{"formula": "MgGa2Br8", "sg": "P-3", "xc": "HSE06 hybrid DFT", "calculated direct band gap [eV]": 3.90}